{"formula": "CaPd12Sn3", "sg": "P4/mmm", "xc": "r²SCAN", "near-Fermi-level density of states (DOS, window half-width ≈ 0.4 eV) [states/eV per atom]": 0.511}
{"formula": "CaB2NbO6", "sg": "R-3", "xc": "r²SCAN+rVV10", "near-Fermi-level density of states (DOS, window half-width ≈ 0.4 eV) [states/eV per atom]": 0.682}
{"formula": "MgIrP", "sg": "Pnma, no. 62", "case": "aluminum-for-magnesium substitution, 1 in 8", "xc": "vdW-DF-cx", "remark": "doubtful: it includes the strain energy of another functional's geometry", "ΔE_sub [eV]": 0.99}
{"formula": "ZnN6", "sg": "C2, no. 5", "case": "molybdenum-for-zinc substitution, 12.5% Mo", "xc": "HSE06", "calculated widest band gap in the vicinity of the Fermi level [eV]": 2.058, "calculated gap between the highest occupied and lowest unoccupied levels [eV]": 2.058, "total magnetic moment per cell [μ_B]": 2}
{"formula": "WPd5Cu4", "sg": "P4/mmm, no. 123", "case": "neutral vacant copper site (site 2 of 2), 40-atom cell, from the pure elements", "xc": "BEEF-vdW", "remark": "doubtful: it includes the strain energy of another functional's geometry", "formation energy [eV]": 0.99}
{"formula": "KHfO3", "sg": "C2/c", "case": "(010) surface, 11.4 Å film", "xc": "rMS-RPBEl", "ionization potential [eV]": 1.85}
{"formula": "CoSn8(10-10)", "sg": "P-62m, no. 189", "case": "13.9 Å film", "xc": "HSE06", "near-Fermi-level density of states (DOS, window half-width ≈ 0.2 eV) [states/eV per atom]": 0.463}
{"formula": "Ni5Si", "sg": "Cmmm", "xc": "AM05", "remark": "doubtful: it includes the strain energy of another functional's geometry", "E_f [eV atom⁻¹]": -0.34}